formula & symmetry & case & theory & remark & CBM effective mass [m_e] \\
\hline
In5AlP5Sb & Pmm2 & +2% uniaxial strain along [100] & GLLB-SC & - & 0.08 \\
Br4ClInK2 & I4mm, #107 & - & MVS & - & 0.59 \\
C6H11AuCl2S3 & P212121 & -1% uniaxial strain along [001] & HSE06+D3 & - & 2.12 \\
BaCa2Se8Sr & P422, #89 & - & HLE17 & - & 0.52 \\
Cl2HgPb2Te2 & C2/m, #12 & - & DFT-PBEsol & doubtful & 0.26 \\
C20H18 & C2 & +3.6% biaxial strain in the (001) plane & HLE16 & doubtful & 4.76 \\
C8H7NS2 & P21 & - & HISS & doubtful & 3.72 \\
Se2TeZn3 & I-4m2, #119 & +3% uniaxial strain parallel to [100] & MN15-L & - & 0.13 \\